* Na2LiTiCl6 (P-3m1): PBEsol (remark: without LO-TO splitting) highest zone-center phonon 386 cm-1
* SrLaZn2Si2 (P-3m1), +2.25% biaxial strain in the (0001) plane: BLYP volume 25.3 Å³/atom
* Na2AuCoO4 (Pm), +2% biaxial strain in the (100) plane: CHGNet 0.3.0 (machine-learned potential) energy relative to the unstrained cell 2.029 meV/atom, mean in-plane stress, positive in tension 1.085 GPa
* tetragonal ordered Zr0.75Ti0.25O2 (I-42m, tetragonal), -0.8% (001) biaxial strain: PET-MAD-S 1.6 (machine-learned potential) energy relative to the unstrained cell 2.241 meV/atom, mean in-plane stress, positive in tension -4.125 GPa
* tetragonal Zr4N2O5 (I4cm, tetragonal): PBEsol electron effective mass 0.81 m_e
* ZrHf2SiC4 (R3m): r2SCAN formation energy -0.58 eV/atom
* tetragonal La2Ni3MnPb4 (P-4m2, tetragonal): PET-OMat-S (machine-learned potential) (remark: not the ground state) formation energy -0.20 eV/atom
* rock-salt TaC (Fm-3m): GW (G₀W₀@PBEsol) computed band gap 0.00 eV
* FePd3Pt5 (Imm2), no spin: optB86b-vdW computed band gap 0.00 eV
* tetragonal Rb3MnCl5 (I4/mcm, tetragonal): r2SCAN+rVV10 largest spin moment on one atom 4.368 μB
* hexagonal MoPt7 (P-6m2, hexagonal): HISS lowest optical phonon at the zone centre (negative if imaginary) 40.99 cm⁻¹
* tetragonal Ag4InSnSb2 (P-4m2, tetragonal): PBEsol formation energy 0.09 eV/atom
* monoclinic NbMoCr2C2 (Pm, monoclinic): SevenNet-l3i5 (machine-learned potential) bulk modulus 259 GPa
* tetragonal CsNa2SbSe4 (I-42m, tetragonal), -0.8% [100] uniaxial strain: PBEsol+D3(BJ) hole mass (harmonic mean over directions) 1.692 m_e
* trigonal ordered ZrS0.5Se1.25Te0.25 (P3m1, trigonal), -1.5% (0001) biaxial strain: r2SCAN+D3(BJ) volume 24.8 Å³/atom
* triclinic CuAgCdGeSe2Te2 (P1, triclinic), +2% [010] uniaxial strain: r2SCAN longest distance from Ag to its first shell of neighbours 2.768 Å, mean transverse strain -0.794 %
* monoclinic C7H7NO2S4 (P21/c, monoclinic): r2SCAN+D3(BJ) (remark: doubtful) electron effective mass 3.60 m_e
* rhombohedral LaSn2BiO6 (R-3, rhombohedral), +1.5% [11-20] uniaxial strain: PBEsol electron effective mass 0.97 m_e
* trigonal Sn2ZrSe5Te (P3m1, trigonal): r2SCAN density of states within about 0.2 eV of the Fermi level 0.133 states/eV per atom
* orthorhombic Y2Ni3 (Cmce, orthorhombic): LDA computed band gap 0.00 eV
* rhombohedral CaAlSbS (R3m, rhombohedral): PET-OMat-S (machine-learned potential) volume 31.0 Å³/atom
* hexagonal ZrAuGa (P-6m2, hexagonal): PET-MAD-S 1.6 (machine-learned potential) formation energy -0.68 eV/atom
* TiCo4Ge3 (I4/mmm): PBEsol+DMFT largest lasting moment of a d shell in the paramagnet 0.367 μB, largest instantaneous moment of a d shell 1.578 μB, mass enhancement of the quasiparticles 1.628
* tetragonal Y2Pd3ZnSi4 (P-4m2, tetragonal): OFR2 volume 16.8 Å³/atom